Simulation summary

- vacuum-separated ZrO2 (011) slab containing 8 cation layers and constructed from the monoclinic structure (space group P21/c), 38 Å² surface cell, 1 H2O added to each of the top and bottom faces: r2SCAN+rVV10 (remark: not checked against measurements; sensitive to the arrangement of H) absolute electrostatic potential energy difference between the vacuum regions on either side of the slab 0.00 eV, ionisation energy minus that of the adsorbate-free film (taken from the bulk valence band edge, mean of both sides) -0.13 eV
- freestanding (110)-oriented Hf0.5Zr0.5O2 thin film 8 cation layers thick, cut from the ferroelectric orthorhombic Pca2_1 phase, c as the polar axis, Hf layers alternating with Zr layers, each surface carrying 5 adsorbed H2O per 37 Å²: LDA on r2SCAN+rVV10 geometries (remark: not checked against measurements; some molecules are loosely bound and turn easily; sensitive to the arrangement of H) absolute electrostatic potential energy difference between the vacuum regions on either side of the slab 0.00 eV